First-principles data

| compound | symmetry | system | theory | remark | average electron effective mass [m_e] |
|---|---|---|---|---|---|
| TeP₂O₆F₂ | P3̄, trigonal | - | rev-vdW-DF2 | - | 1.15 |
| AgAuIn₂O₄ | P2/m, monoclinic | - | DFT (r2SCAN) | - | 0.60 |
| Pt4SnGe3Se4 | P1 | - | DFT (PBEsol) | doubtful: the gap is so narrow that the bands may be inverted | 0.17 |
| ZnAlNO | Pca2₁, orthorhombic | - | OFR2 | - | 0.28 |
| LiScI₄ | C2/m, monoclinic | free-standing 2D crystal, 2-layer-thick film | MS2 | doubtful | 0.83 |
| InBiO4 | Cmmm | - | HISS | - | 0.18 |
| YScTa₂Ir₄Sb₃P | Pm, monoclinic | - | DFT (r2SCAN) | doubtful | 0.41 |
| ordered Ba₀.₇₅Sr₀.₂₅LaNSe | P1, triclinic | - | DFT (r2SCAN) | - | 0.50 |
| SnAu2F8 | P-1 | - | r2SCAN+D3(BJ) | doubtful | 3.65 |
| Cu₃InTiSe₄ | P4̄3m, cubic | - | M06-SX | - | 1.36 |
| ZnAs₂F₁₂ | P1̄, triclinic | free-standing 2D crystal, 2-layer-thick film | r2SCAN+D3(BJ) | - | 0.70 |
| ordered Sn₀.₅Ge₀.₅SSe | P1, triclinic | - | BEEF-vdW | - | 0.39 |
| NaAg₅As₂S₈ | Pm, monoclinic | - | DFT (PBEsol) | - | 0.12 |
| Cd4HgS3Se2 | Imm2 | - | DFT (LDA) | - | 0.05 |
| InGa₃Al₈As₁₂ | Cm, monoclinic | - | r2SCAN-L | doubtful | 0.11 |
| CaPb₄TeSe₄ | I4/m, tetragonal | - | SG4 | - | 0.19 |
| Cs₂NiBr₅ | I4mm, tetragonal | - | HLE16 | - | 3.27 |
| InTe | R3̄m, rhombohedral | free-standing 2D crystal, thickness 1 layer | optB86b-vdW | - | 0.13 |
| K₂VCl₃F | Immm, orthorhombic | - | LDA+U | not the ground state; doubtful | 1.00 |
| AcCN2F | P21/m | - | DFT (PBEsol) | - | 0.90 |
| ordered Sn₀.₂₅Ge₀.₅Si₀.₂₅O₂ | P2/m, monoclinic | - | DFT (PBEsol) | - | 0.26 |
| BaSb2AlGaO7 | R3 | - | DFT (r2SCAN) | - | 0.90 |
| ordered Al₀.₂₅In₀.₅Ga₀.₂₅Te₀.₂₅Se₀.₂₅S₀.₅ | Pm, monoclinic | - | hybrid DFT (HSE06) | - | 0.35 |
| demicheleite-(Cl) (BiSCl) | Pnma | - | r2SCAN+D3(BJ) | - | 0.67 |
| CdBr₂ | R3̄m, rhombohedral | free-standing 2D crystal, 3-layer-thick film | HSE12s | - | 0.30 |
| Sn3SiS6 | R3 | - | AK13 | - | 1.15 |
| Bi₅SbS₂Te₇ | Cm, monoclinic | free-standing 2D crystal, 2-layer-thick film | HSE06+D3(BJ) | - | 0.18 |
| Y₂In₄O₉ | Cm, monoclinic | - | DFT (PBEsol) | - | 0.23 |
| 4H-AgI | P6₃mc, hexagonal | free-standing 2D crystal, 3-layer-thick film | DFT (r2SCAN) | - | 0.29 |
| Hf₂PtNiSi₂ | R3m, rhombohedral | - | DFT (LDA) | - | 1.13 |
| ordered Ba₀.₅Sr₀.₂₅Ca₀.₂₅O | P4/mmm, tetragonal | - | LDA (VWN) | - | 0.53 |
| KScSeTe | R3m, rhombohedral | - | MS2 | - | 0.67 |